Relaxed structures from a DFT study of interstitial Fe in HfO2 (P21/c)

They can include metastable forms and reference structures, such as a clean host or a free molecule. Learned potentials proposed many of the starting structures, and made any amorphous part.

A periodic cell (FeHf48O96, charge +3, net moment 3 μB), relaxed in HSE06:
145
Lattice="-4.2463 10.3485 -5.2284 4.2463 10.3485 5.2284 11.134 -5.1742 -5.2284" pbc="T T T"
Hf 7.79 7.547 -8.93
O 6.22 6.431 -7.959
O 6.698 3.907 -7.728
O 6.708 9.088 -7.746
O 8.519 1.692 -7.057
O 3.414 6.926 -7.044
O 8.538 6.867 -7.044
Hf -0.003 7.98 -6.765
Hf 5.135 7.991 -6.762
Hf 5.122 2.8 -6.749
Hf 7.33 0.213 -6.296
Hf 2.275 5.436 -6.32
Hf 7.327 5.384 -6.317
Hf 7.348 10.549 -6.342
Hf 2.209 10.565 -6.292
O 9.059 -0.896 -6.096
O 3.954 4.317 -6.041
O 9.049 4.281 -6.023
O -1.192 9.473 -6.031
O 3.932 9.483 -6.012
O 9.089 9.473 -6.032
O 10.892 -3.842 -5.355
O 5.794 11.672 -5.359
O 5.751 1.33 -5.33
O 10.895 1.333 -5.349
O 0.636 6.499 -5.335
O 5.767 6.512 -5.346
O 10.869 6.475 -5.285
O 0.642 11.693 -5.319
O 10.901 11.674 -5.341
O 6.246 3.837 -5.11
O 1.118 9.016 -5.108
O 6.262 9.019 -5.127
O 8.082 0.866 -4.444
O 8.059 6.032 -4.415
O 2.965 6.068 -4.434
O -2.168 11.22 -4.435
O 2.954 11.245 -4.36
O 8.103 11.202 -4.443
Hf 9.805 -0.216 -4.164
Hf 4.684 10.136 -4.161
Hf 9.738 4.913 -4.136
Hf 4.687 4.965 -4.139
Hf -0.458 10.131 -4.149
Hf 9.786 10.132 -4.141
Hf 9.812 15.314 -4.137
Hf 6.975 12.722 -3.764
Hf 6.879 2.358 -3.694
Hf 12.017 2.369 -3.691
Hf 6.892 7.549 -3.707
Hf 1.807 7.57 -3.694
Hf 12.023 12.719 -3.699
Hf 1.764 12.766 -3.713
Hf 11.745 7.515 -3.545
O 8.631 -1.702 -3.426
O 8.6 3.423 -3.412
O 3.475 3.482 -3.412
O -1.638 8.622 -3.423
O 8.637 8.611 -3.408
O 3.495 8.657 -3.399
O -1.614 13.793 -3.408
O 3.527 13.819 -3.389
O 8.664 13.786 -3.437
O 5.36 11.636 -2.763
O 10.457 1.24 -2.74
O 5.306 1.261 -2.71
O 0.22 6.448 -2.724
O 5.316 6.442 -2.728
O 10.338 6.37 -2.656
O 0.273 11.591 -2.693
O 10.456 11.578 -2.722
O 5.335 16.794 -2.714
O 5.922 14.328 -2.572
O 5.803 -1.24 -2.487
O 0.607 3.932 -2.534
O 5.794 3.918 -2.498
O 10.925 3.903 -2.514
O 0.66 9.075 -2.504
O 5.804 9.119 -2.506
O 10.9 9.062 -2.465
O 0.694 14.27 -2.483
O 2.494 1.73 -1.82
O 7.629 1.703 -1.801
O 12.775 1.715 -1.819
O 2.517 6.901 -1.805
O 7.596 6.912 -1.79
O 12.733 6.878 -1.839
O 7.623 12.086 -1.82
O 2.54 17.183 -1.82
Hf 4.515 13.183 -1.683
O 2.518 12.157 -1.63
Hf -0.885 2.757 -1.515
Hf 4.224 2.802 -1.526
Hf 9.35 2.784 -1.531
Hf -0.927 7.953 -1.534
Hf 4.237 7.978 -1.529
Hf 9.285 7.976 -1.464
Hf -0.905 13.132 -1.525
Hf 1.345 0.208 -1.088
Hf 11.573 5.35 -1.051
Hf 1.338 5.392 -1.078
Hf 6.448 5.383 -1.091
Hf 1.253 10.451 -1.087
Hf 6.474 10.565 -1.087
Hf 1.282 15.78 -1.101
O 3.047 4.304 -0.793
O 8.179 4.305 -0.808
O 13.301 4.303 -0.794
O 3.03 9.503 -0.787
O 8.157 9.496 -0.785
O 3.032 14.534 -0.784
O 4.887 6.508 -0.105
O 10.01 6.512 -0.088
O 4.854 11.723 -0.133
Fe 2.563 12.936 0
O 0.238 3.83 0.091
O 5.368 3.842 0.128
O 10.497 3.837 0.089
O 0.244 9.024 0.107
O 5.359 9.024 0.113
O 10.466 9.025 0.131
O 0.272 14.149 0.133
O 5.391 14.222 0.057
O 0.239 19.363 0.106
O 7.206 6.046 0.794
O 12.327 6.044 0.808
O 2.071 6.051 0.803
O 7.171 11.225 0.804
O 2.094 11.338 0.785
O 2.096 16.368 0.788
Hf 3.781 4.967 1.088
Hf 8.933 4.999 1.051
Hf 3.844 10.092 1.101
Hf 8.912 10.148 1.114
Hf 3.873 15.421 1.088
Hf 6.03 7.531 1.526
Hf 11.156 7.565 1.532
Hf 6.031 12.739 1.525
O 2.608 13.714 1.63
O 7.731 8.634 1.82
O 2.586 8.689 1.821
O 4.441 6.439 2.51
O 4.432 11.601 2.483
O 4.932 9.084 2.719
Hf 3.342 7.992 3.702

A periodic cell (FeHf48O96, charge +2, net moment 4 μB), relaxed in HSE06:
145
Lattice="-4.2463 10.3485 -5.2284 4.2463 10.3485 5.2284 11.134 -5.1742 -5.2284" pbc="T T T"
Hf 7.72 7.638 -8.933
O 6.186 6.448 -7.911
O 6.736 3.956 -7.714
O 6.688 9.096 -7.735
O 8.541 1.723 -7.051
O 3.377 6.907 -7.03
O 8.491 6.882 -7.003
Hf 5.093 2.791 -6.76
Hf 0.008 7.94 -6.804
Hf 5.083 8.001 -6.756
Hf 2.265 10.573 -6.375
Hf 7.338 0.215 -6.32
Hf 2.215 5.378 -6.322
Hf 7.331 10.575 -6.302
Hf 7.116 5.418 -6.156
O 9.044 4.335 -6.094
O 9.058 -0.866 -6.032
O 3.952 4.317 -6.023
O -1.153 9.472 -6.048
O 3.962 9.519 -6.049
O 9.047 9.471 -6.023
O 10.878 6.505 -5.357
O 0.671 11.659 -5.372
O 10.93 -3.829 -5.316
O 5.775 1.349 -5.348
O 10.905 1.314 -5.338
O 0.639 6.491 -5.347
O 5.668 6.556 -5.272
O 5.765 11.697 -5.337
O 10.898 11.677 -5.336
O 1.219 8.966 -5.184
O 6.216 3.864 -5.084
O 6.247 9.031 -5.109
O 8.079 0.885 -4.436
O 2.925 6.003 -4.407
O 8.04 6.05 -4.408
O -2.157 11.187 -4.362
O 2.935 11.205 -4.433
O 8.084 11.232 -4.425
Hf -0.229 10.105 -4.301
Hf 9.78 -0.195 -4.144
Hf 4.622 4.95 -4.081
Hf 9.803 4.984 -4.136
Hf 4.672 10.145 -4.134
Hf 9.79 10.131 -4.138
Hf 9.797 15.318 -4.138
Hf 6.902 2.38 -3.699
Hf 12.035 2.371 -3.694
Hf 1.804 7.522 -3.7
Hf 6.878 7.582 -3.652
Hf 12.028 7.551 -3.703
Hf 1.793 12.731 -3.695
Hf 6.897 12.729 -3.703
Hf 12.01 12.682 -3.718
O -1.605 8.641 -3.453
O 8.617 -1.704 -3.417
O 3.47 3.442 -3.394
O 8.625 3.477 -3.447
O 3.51 8.616 -3.426
O 8.61 8.639 -3.407
O -1.655 13.799 -3.405
O 3.496 13.799 -3.42
O 8.639 13.81 -3.41
O 5.339 1.261 -2.739
O 10.455 1.262 -2.728
O 0.199 6.426 -2.721
O 5.316 6.422 -2.692
O 10.448 6.433 -2.737
O 0.15 11.566 -2.742
O 5.329 11.605 -2.724
O 10.461 11.614 -2.73
O 5.334 16.775 -2.741
Fe -2.122 10.349 -2.613
O 5.817 -1.248 -2.535
O 0.678 3.912 -2.5
O 5.794 3.913 -2.489
O 10.939 3.932 -2.515
O 0.701 9.074 -2.546
O 5.799 9.096 -2.487
O 10.931 9.099 -2.51
O 0.672 14.257 -2.498
O 5.804 14.266 -2.503
O 2.508 1.697 -1.781
O 7.663 1.732 -1.834
O 12.766 1.718 -1.809
O 2.516 6.878 -1.811
O 7.633 6.901 -1.792
O 12.768 6.891 -1.818
O 2.494 12.061 -1.818
O 7.637 12.072 -1.808
O 2.523 17.232 -1.82
Hf -0.902 2.803 -1.534
Hf 4.231 2.794 -1.529
Hf 9.379 2.819 -1.537
Hf -0.834 7.885 -1.523
Hf 4.233 7.969 -1.513
Hf 9.361 7.981 -1.524
Hf 4.236 13.142 -1.525
Hf -0.877 13.189 -1.509
Hf 1.33 0.19 -1.091
Hf 1.353 5.369 -1.084
Hf 6.46 5.386 -1.076
Hf 11.595 5.392 -1.087
Hf 1.336 10.553 -1.089
Hf 6.456 10.564 -1.075
Hf 1.343 15.74 -1.09
O 3.054 4.289 -0.792
O 8.185 4.302 -0.809
O 13.323 4.312 -0.793
O 3.038 9.465 -0.8
O 8.182 9.49 -0.807
O 3.049 14.639 -0.802
O 4.881 6.498 -0.096
O 10.023 6.508 -0.117
O 4.873 11.672 -0.106
O 5.358 3.825 0.121
O 0.228 3.86 0.111
O 10.507 3.851 0.107
O 0.204 9.003 0.089
O 5.356 9.014 0.118
O 10.498 9.025 0.097
O 0.235 14.194 0.108
O 5.367 14.174 0.11
O 0.255 19.366 0.13
O 2.075 6.04 0.805
O 7.198 6.033 0.808
O 12.342 6.058 0.8
O 2.057 11.211 0.794
O 7.195 11.221 0.81
O 2.086 16.401 0.795
Hf 3.795 4.959 1.092
Hf 8.923 4.959 1.075
Hf 3.785 10.131 1.087
Hf 8.919 10.136 1.077
Hf 3.802 15.296 1.074
Hf 6.018 7.541 1.525
Hf 11.147 7.553 1.513
Hf 6 12.704 1.538
O 2.611 8.631 1.819
O 7.746 8.621 1.792
O 2.613 13.805 1.81
O 4.448 6.423 2.511
O 4.44 11.59 2.516
O 4.931 9.089 2.738
Hf 3.351 7.972 3.704

A periodic cell (FeHf48O96, charge +1, net moment 3 μB), relaxed in HSE06:
145
Lattice="-4.2463 10.3485 -5.2284 4.2463 10.3485 5.2284 11.134 -5.1742 -5.2284" pbc="T T T"
Hf 7.788 7.55 -8.934
O 6.233 6.429 -7.93
O 6.68 3.916 -7.724
O 6.705 9.085 -7.712
O 8.593 6.85 -7.055
O 8.524 1.712 -7.043
O 3.404 6.877 -7.042
Hf 5.102 2.792 -6.758
Hf -0.002 7.979 -6.759
Hf 5.117 7.964 -6.744
Hf 7.343 0.213 -6.316
Hf 7.305 5.348 -6.304
Hf 2.211 5.387 -6.313
Hf 2.22 10.553 -6.33
Hf 7.323 10.599 -6.33
O 9.085 9.499 -6.084
O 9.054 -0.881 -6.023
O 3.922 4.284 -6.022
O 9.041 4.294 -6.009
O -1.193 9.474 -6.025
O 3.946 9.467 -6.024
O 10.876 6.512 -5.362
O 0.66 11.674 -5.359
O 10.896 -3.837 -5.328
O 5.769 1.326 -5.349
O 10.891 1.33 -5.339
O 0.642 6.508 -5.345
O 5.727 6.486 -5.298
O 5.768 11.682 -5.339
O 10.896 11.686 -5.334
Fe 8.569 7.762 -5.229
O 6.244 3.837 -5.122
O 1.127 9.016 -5.12
O 6.265 9.011 -5.094
O 8.081 0.868 -4.431
O 2.94 6.035 -4.415
O 8.056 6.025 -4.372
O -2.16 11.233 -4.428
O 2.97 11.211 -4.439
O 8.1 11.229 -4.447
Hf -0.447 10.131 -4.157
Hf 9.836 10.175 -4.152
Hf 9.798 -0.218 -4.139
Hf 4.649 4.935 -4.138
Hf 9.818 4.925 -4.126
Hf 4.667 10.133 -4.139
Hf 9.798 15.31 -4.141
Hf 6.898 2.366 -3.701
Hf 12.033 2.369 -3.705
Hf 1.769 7.545 -3.702
Hf 12.024 7.559 -3.712
Hf 1.822 12.723 -3.743
Hf 6.901 12.719 -3.7
Hf 12.038 12.731 -3.698
Hf 6.731 7.537 -3.569
O 8.629 -1.718 -3.403
O 3.483 3.44 -3.415
O 8.619 3.454 -3.409
O 3.496 8.622 -3.408
O -1.638 8.651 -3.406
O 8.547 8.673 -3.402
O -1.605 13.811 -3.443
O 3.526 13.791 -3.433
O 8.616 13.811 -3.413
O 0.24 11.62 -2.763
O 5.33 1.248 -2.736
O 10.455 1.255 -2.725
O 0.193 6.432 -2.73
O 5.247 6.384 -2.667
O 10.436 6.438 -2.744
O 5.333 11.592 -2.725
O 10.461 11.607 -2.732
O 5.336 16.781 -2.73
O 0.759 14.313 -2.56
O 5.817 -1.258 -2.509
O 0.671 3.916 -2.498
O 5.809 3.904 -2.511
O 10.932 3.919 -2.503
O 0.674 9.105 -2.503
O 5.766 9.078 -2.465
O 10.908 9.094 -2.526
O 5.814 14.265 -2.498
O 2.51 1.709 -1.812
O 7.646 1.707 -1.815
O 12.768 1.721 -1.819
O 2.48 6.906 -1.795
O 7.611 6.887 -1.784
O 12.758 6.892 -1.825
O 7.644 12.047 -1.822
O 2.511 12.075 -1.82
O 2.524 17.257 -1.813
Hf -0.725 13.16 -1.658
Hf -0.901 2.8 -1.528
Hf 4.229 2.793 -1.534
Hf 9.354 2.805 -1.522
Hf -0.895 7.978 -1.527
Hf 4.184 7.974 -1.485
Hf 9.352 7.973 -1.522
Hf 4.238 13.153 -1.525
Hf 1.333 0.216 -1.079
Hf 1.322 5.383 -1.087
Hf 6.448 5.362 -1.061
Hf 11.589 5.392 -1.088
Hf 1.339 10.565 -1.089
Hf 6.454 10.567 -1.071
Hf 1.358 15.762 -1.09
O 3.059 4.316 -0.818
O 8.177 4.3 -0.799
O 13.306 4.307 -0.797
O 3.037 9.487 -0.788
O 8.167 9.465 -0.8
O 3.066 14.662 -0.812
O 4.884 6.512 -0.09
O 10.013 6.507 -0.12
O 4.88 11.682 -0.108
O 0.24 3.842 0.121
O 5.369 3.837 0.091
O 10.496 3.844 0.111
O 0.239 9.016 0.111
O 5.347 9.023 0.131
O 10.491 9.012 0.1
O 0.279 14.212 0.071
O 5.365 14.189 0.117
O 0.237 19.371 0.121
O 2.076 6.049 0.799
O 7.194 6.033 0.818
O 12.333 6.055 0.795
O 2.061 11.23 0.796
O 7.199 11.223 0.797
O 2.085 16.414 0.794
Hf 3.804 4.987 1.062
Hf 8.931 4.966 1.088
Hf 3.787 10.144 1.102
Hf 8.92 10.133 1.08
Hf 3.796 15.311 1.085
Hf 11.154 7.549 1.529
Hf 6.024 7.556 1.535
Hf 6.009 12.718 1.531
O 2.607 8.642 1.816
O 7.743 8.64 1.813
O 2.602 13.82 1.814
O 4.444 6.445 2.511
O 4.436 11.607 2.51
O 4.923 9.1 2.737
Hf 3.355 7.983 3.701

A periodic cell (FeHf48O96, charge +3, net moment 3 μB), relaxed in DD-r2SCAN (22% exact exchange):
145
Lattice="-4.2408 10.328 -5.2028 4.2408 10.328 5.2028 11.0645 -5.164 -5.2028" pbc="T T T"
Hf 7.724 7.535 -8.888
O 6.16 6.417 -7.914
O 6.649 3.903 -7.695
O 6.659 9.073 -7.713
O 8.442 1.71 -7.003
O 3.36 6.936 -6.989
O 8.46 6.876 -6.991
Hf 5.078 2.791 -6.716
Hf -0.021 7.961 -6.731
Hf 5.092 7.972 -6.728
Hf 7.274 0.21 -6.263
Hf 2.245 5.423 -6.29
Hf 7.271 5.37 -6.286
Hf 2.179 10.541 -6.263
Hf 7.295 10.524 -6.311
O 9.009 -0.875 -6.079
O 3.934 4.33 -6.032
O 9.002 4.295 -6.011
O -1.19 9.473 -6.02
O 3.91 9.484 -6.001
O 9.045 9.476 -6.02
O 10.817 -3.832 -5.323
O 5.701 1.33 -5.298
O 10.82 1.332 -5.317
O 0.611 6.488 -5.306
O 5.717 6.502 -5.314
O 10.795 6.464 -5.255
O 5.746 11.65 -5.329
O 0.617 11.671 -5.288
O 10.827 11.651 -5.309
O 6.208 3.827 -5.09
O 1.105 8.996 -5.088
O 6.224 8.998 -5.107
O 8.015 0.844 -4.403
O 2.923 6.033 -4.394
O 7.991 5.998 -4.372
O -2.184 11.177 -4.395
O 8.034 11.153 -4.399
O 2.916 11.204 -4.326
Hf 9.746 -0.212 -4.142
Hf 9.68 4.906 -4.114
Hf 4.654 4.959 -4.119
Hf -0.467 10.114 -4.128
Hf 4.651 10.119 -4.141
Hf 9.73 10.114 -4.118
Hf 9.754 15.287 -4.115
Hf 6.833 2.357 -3.676
Hf 11.946 2.367 -3.673
Hf 6.847 7.538 -3.689
Hf 1.785 7.557 -3.678
Hf 1.745 12.741 -3.696
Hf 6.931 12.698 -3.748
Hf 11.952 12.698 -3.68
Hf 11.674 7.501 -3.525
O 8.594 -1.721 -3.427
O 8.565 3.393 -3.416
O 3.465 3.453 -3.414
O -1.626 8.586 -3.422
O 3.483 8.619 -3.402
O 8.603 8.568 -3.411
O -1.601 13.745 -3.409
O 8.629 13.735 -3.441
O 3.511 13.778 -3.388
O 10.392 1.237 -2.721
O 5.266 1.255 -2.692
O 0.204 6.434 -2.705
O 5.276 6.426 -2.71
O 0.255 11.568 -2.676
O 5.323 11.608 -2.748
O 10.39 11.555 -2.703
O 5.295 16.757 -2.697
O 10.275 6.356 -2.637
O 5.891 14.301 -2.565
O 5.773 -1.236 -2.48
O 0.605 3.925 -2.525
O 5.765 3.911 -2.49
O 10.871 3.899 -2.504
O 10.843 9.049 -2.454
O 0.656 9.059 -2.497
O 5.775 9.102 -2.499
O 0.69 14.244 -2.475
O 2.462 1.747 -1.792
O 7.572 1.722 -1.774
O 12.693 1.732 -1.79
O 2.486 6.906 -1.78
O 7.537 6.922 -1.761
O 12.655 6.879 -1.814
O 7.563 12.088 -1.791
O 2.512 17.162 -1.797
Hf 4.491 13.156 -1.677
O 2.496 12.14 -1.625
Hf -0.884 2.752 -1.506
Hf 4.201 2.793 -1.517
Hf 9.302 2.774 -1.524
Hf -0.925 7.935 -1.524
Hf 4.214 7.959 -1.522
Hf 9.235 7.958 -1.454
Hf -0.903 13.102 -1.517
Hf 1.333 0.205 -1.083
Hf 1.327 5.379 -1.073
Hf 6.412 5.369 -1.087
Hf 1.246 10.43 -1.086
Hf 6.436 10.542 -1.084
Hf 1.271 15.744 -1.094
Hf 11.513 5.336 -1.045
O 3.045 4.315 -0.807
O 8.152 4.318 -0.824
O 13.248 4.315 -0.806
O 3.025 9.5 -0.8
O 8.132 9.503 -0.803
O 3.018 14.508 -0.784
O 4.856 6.498 -0.1
O 9.956 6.503 -0.084
O 4.819 11.705 -0.129
Fe 2.55 12.911 0
O 0.243 3.821 0.087
O 5.349 3.833 0.121
O 10.45 3.826 0.085
O 0.25 9.004 0.104
O 5.339 9.006 0.107
O 10.42 9.007 0.128
O 0.282 14.116 0.13
O 5.37 14.193 0.053
O 0.245 19.322 0.101
O 2.05 6.02 0.818
O 7.158 6.013 0.807
O 12.254 6.01 0.825
O 7.121 11.181 0.818
O 2.083 11.313 0.785
O 2.077 16.321 0.8
Hf 8.894 4.993 1.046
Hf 3.768 4.96 1.084
Hf 3.83 10.077 1.095
Hf 8.871 10.133 1.109
Hf 3.855 15.391 1.087
Hf 6.003 7.519 1.517
Hf 11.104 7.555 1.525
Hf 6.005 12.718 1.518
O 2.606 13.681 1.625
O 7.713 8.596 1.791
O 2.589 8.658 1.798
O 4.42 6.425 2.502
O 4.411 11.577 2.476
O 4.923 9.068 2.701
Hf 3.339 7.974 3.687

A periodic cell (FeHf48O96, charge +2, net moment 4 μB), relaxed in DD-r2SCAN (22% exact exchange):
145
Lattice="-4.2408 10.328 -5.2028 4.2408 10.328 5.2028 11.0645 -5.164 -5.2028" pbc="T T T"
Hf 7.658 7.624 -8.892
O 6.128 6.434 -7.867
O 6.692 3.953 -7.679
O 6.639 9.081 -7.7
O 8.468 1.737 -7
O 3.324 6.916 -6.975
O 8.425 6.873 -6.961
Hf -0.01 7.921 -6.77
Hf 5.052 2.784 -6.725
Hf 5.039 7.982 -6.721
Hf 7.283 0.211 -6.288
Hf 2.184 5.364 -6.292
Hf 2.235 10.549 -6.346
Hf 7.275 10.551 -6.271
O 8.988 4.335 -6.065
Hf 7.061 5.407 -6.123
O 9.011 -0.844 -6.019
O 3.932 4.334 -6.013
O -1.153 9.47 -6.036
O 3.943 9.524 -6.039
O 8.997 9.468 -6.009
O 10.853 -3.82 -5.286
O 5.726 1.347 -5.317
O 10.83 1.314 -5.306
O 0.615 6.482 -5.317
O 10.802 6.494 -5.326
O 0.649 11.641 -5.343
O 5.716 11.676 -5.304
O 10.823 11.656 -5.305
O 5.62 6.545 -5.24
O 1.203 8.948 -5.164
O 6.173 3.852 -5.061
O 6.208 9.01 -5.087
O 8.012 0.862 -4.393
O 2.88 5.969 -4.365
O 7.976 6.023 -4.368
O 2.891 11.159 -4.391
O 8.018 11.19 -4.385
Hf -0.238 10.086 -4.281
O -2.166 11.158 -4.339
Hf 9.722 -0.192 -4.121
Hf 4.588 4.943 -4.058
Hf 9.744 4.975 -4.113
Hf 4.639 10.129 -4.113
Hf 9.732 10.114 -4.116
Hf 9.739 15.291 -4.117
Hf 6.856 2.379 -3.68
Hf 11.964 2.369 -3.676
Hf 1.784 7.51 -3.683
Hf 11.957 7.539 -3.686
Hf 1.771 12.709 -3.679
Hf 6.853 12.707 -3.684
Hf 11.94 12.662 -3.699
Hf 6.833 7.571 -3.634
O 8.581 -1.722 -3.417
O 3.459 3.413 -3.398
O 8.585 3.451 -3.442
O -1.602 8.62 -3.443
O 3.498 8.577 -3.429
O 8.573 8.602 -3.407
O 3.484 13.749 -3.423
O -1.645 13.756 -3.404
O 8.603 13.762 -3.41
O 5.299 1.257 -2.721
O 10.39 1.257 -2.708
O 0.183 6.412 -2.704
O 5.276 6.407 -2.674
O 10.384 6.42 -2.717
O 0.131 11.54 -2.725
O 5.289 11.581 -2.705
O 10.397 11.591 -2.711
O 5.295 16.739 -2.723
Fe -2.12 10.328 -2.6
O 5.788 -1.243 -2.527
O 0.674 3.907 -2.493
O 5.765 3.908 -2.48
O 10.885 3.926 -2.507
O 0.695 9.058 -2.537
O 5.768 9.081 -2.479
O 10.877 9.084 -2.502
O 0.667 14.23 -2.491
O 5.774 14.24 -2.496
O 2.478 1.714 -1.759
O 12.685 1.734 -1.782
O 7.605 1.751 -1.803
O 2.482 6.887 -1.784
O 7.576 6.909 -1.763
O 12.686 6.898 -1.791
O 2.46 12.058 -1.791
O 7.58 12.072 -1.779
O 2.491 17.219 -1.794
Hf -0.901 2.795 -1.525
Hf 4.207 2.786 -1.521
Hf 9.331 2.81 -1.527
Hf -0.835 7.869 -1.512
Hf 4.209 7.951 -1.504
Hf 9.312 7.962 -1.515
Hf 4.211 13.113 -1.518
Hf -0.877 13.159 -1.502
Hf 1.32 0.189 -1.088
Hf 1.341 5.357 -1.08
Hf 6.424 5.373 -1.07
Hf 11.533 5.378 -1.082
Hf 1.325 10.529 -1.084
Hf 6.42 10.54 -1.07
Hf 1.332 15.707 -1.085
O 3.051 4.302 -0.808
O 8.157 4.316 -0.822
O 13.269 4.323 -0.807
O 3.036 9.468 -0.815
O 8.155 9.493 -0.822
O 3.046 14.631 -0.817
O 4.851 6.489 -0.091
O 9.968 6.497 -0.111
O 4.842 11.652 -0.101
O 5.338 3.817 0.116
O 10.462 3.841 0.103
O 0.233 3.85 0.105
O 0.21 8.985 0.084
O 5.337 8.996 0.113
O 10.454 9.004 0.092
O 5.348 14.145 0.103
O 0.241 14.165 0.103
O 0.261 19.326 0.125
O 2.053 6.009 0.817
O 7.15 6 0.823
O 12.269 6.025 0.816
O 2.035 11.169 0.808
O 7.147 11.177 0.824
O 2.067 16.353 0.807
Hf 3.78 4.954 1.087
Hf 8.884 4.952 1.071
Hf 3.771 10.114 1.083
Hf 8.881 10.12 1.071
Hf 3.788 15.27 1.069
Hf 5.992 7.53 1.517
Hf 11.096 7.541 1.506
Hf 5.974 12.683 1.528
O 2.618 8.594 1.792
O 7.729 8.584 1.764
O 2.619 13.759 1.784
O 4.427 6.408 2.504
O 4.419 11.566 2.508
O 4.921 9.073 2.719
Hf 3.347 7.954 3.687

A periodic cell (FeHf48O96, charge +1, net moment 3 μB), relaxed in DD-r2SCAN (22% exact exchange):
145
Lattice="-4.2408 10.328 -5.2028 4.2408 10.328 5.2028 11.0645 -5.164 -5.2028" pbc="T T T"
Hf 7.724 7.536 -8.893
O 6.173 6.414 -7.888
O 6.631 3.91 -7.692
O 6.657 9.068 -7.679
O 8.449 1.728 -6.992
O 8.526 6.842 -7.02
O 3.353 6.885 -6.989
Hf 5.06 2.784 -6.723
Hf 5.074 7.945 -6.71
Hf -0.02 7.96 -6.725
Hf 7.288 0.21 -6.284
Hf 7.251 5.335 -6.277
Hf 2.18 5.373 -6.282
Hf 2.191 10.529 -6.299
Hf 7.269 10.573 -6.298
O 9.03 9.485 -6.063
O 9.006 -0.859 -6.01
O 3.9 4.296 -6.01
O 8.99 4.301 -5.993
O -1.189 9.475 -6.015
O 3.926 9.47 -6.012
O 10.821 -3.828 -5.298
O 5.72 1.326 -5.316
O 10.816 1.33 -5.308
O 0.617 6.497 -5.313
O 5.68 6.475 -5.269
O 10.796 6.504 -5.334
O 0.636 11.653 -5.329
O 5.719 11.659 -5.307
O 10.821 11.665 -5.305
Fe 8.513 7.746 -5.202
O 6.205 3.828 -5.1
O 1.114 8.995 -5.1
O 6.231 8.989 -5.071
O 8.016 0.847 -4.39
O 2.898 6.002 -4.374
O -2.174 11.192 -4.396
O 2.928 11.165 -4.397
O 8.037 11.192 -4.411
O 7.997 6.007 -4.342
Hf 9.74 -0.215 -4.118
Hf 4.615 4.929 -4.116
Hf 9.758 4.92 -4.107
Hf -0.455 10.114 -4.138
Hf 4.636 10.115 -4.117
Hf 9.776 10.158 -4.128
Hf 9.739 15.282 -4.12
Hf 6.852 2.365 -3.682
Hf 11.961 2.368 -3.688
Hf 1.748 7.533 -3.684
Hf 11.953 7.548 -3.695
Hf 1.803 12.7 -3.726
Hf 6.856 12.698 -3.682
Hf 11.967 12.709 -3.681
Hf 6.687 7.524 -3.549
O 8.591 -1.734 -3.403
O 3.472 3.412 -3.417
O 8.579 3.431 -3.407
O -1.626 8.615 -3.407
O 3.485 8.582 -3.41
O 8.501 8.65 -3.384
O 3.515 13.742 -3.435
O -1.594 13.767 -3.445
O 8.578 13.765 -3.412
O 5.291 1.245 -2.717
O 10.389 1.25 -2.706
O 0.178 6.417 -2.711
O 10.37 6.425 -2.726
O 0.229 11.592 -2.748
O 5.293 11.568 -2.706
O 10.396 11.583 -2.713
O 5.295 16.746 -2.711
O 5.209 6.371 -2.649
O 0.753 14.286 -2.552
O 5.788 -1.253 -2.501
O 0.667 3.91 -2.491
O 5.78 3.9 -2.502
O 10.878 3.914 -2.496
O 0.669 9.088 -2.496
O 5.734 9.065 -2.454
O 10.854 9.078 -2.517
O 5.784 14.24 -2.491
O 2.478 1.728 -1.786
O 7.589 1.724 -1.786
O 12.689 1.733 -1.795
O 2.447 6.915 -1.767
O 7.557 6.89 -1.757
O 12.676 6.899 -1.798
O 7.588 12.042 -1.795
O 2.477 12.074 -1.792
O 2.49 17.245 -1.785
Hf -0.725 13.133 -1.652
Hf -0.899 2.792 -1.52
Hf 4.206 2.784 -1.526
Hf 9.307 2.797 -1.514
Hf -0.893 7.959 -1.519
Hf 4.16 7.957 -1.476
Hf 9.303 7.957 -1.511
Hf 4.214 13.123 -1.518
Hf 1.322 0.212 -1.076
Hf 6.413 5.348 -1.056
Hf 1.311 5.369 -1.083
Hf 11.527 5.379 -1.084
Hf 1.326 10.542 -1.085
Hf 6.417 10.543 -1.064
Hf 1.347 15.728 -1.086
O 3.056 4.329 -0.833
O 8.149 4.311 -0.811
O 13.251 4.317 -0.812
O 3.035 9.492 -0.805
O 8.136 9.465 -0.806
O 3.064 14.654 -0.827
O 4.855 6.502 -0.086
O 9.957 6.496 -0.113
O 4.849 11.661 -0.102
O 0.246 3.833 0.114
O 5.348 3.827 0.087
O 10.452 3.834 0.106
O 0.243 8.998 0.105
O 5.326 9.004 0.127
O 10.446 8.993 0.096
O 0.282 14.182 0.067
O 5.345 14.159 0.111
O 0.243 19.331 0.115
O 2.054 6.017 0.812
O 7.146 6 0.834
O 12.261 6.023 0.808
O 2.036 11.187 0.81
O 7.151 11.181 0.814
O 2.062 16.36 0.808
Hf 3.79 4.981 1.057
Hf 8.892 4.96 1.084
Hf 3.772 10.128 1.097
Hf 8.881 10.117 1.077
Hf 3.782 15.284 1.08
Hf 5.997 7.544 1.527
Hf 11.102 7.537 1.521
Hf 5.982 12.697 1.523
O 2.614 8.604 1.787
O 7.725 8.601 1.787
O 2.609 13.772 1.787
O 4.423 6.429 2.503
O 4.415 11.582 2.502
O 4.912 9.083 2.718
Hf 3.351 7.964 3.683
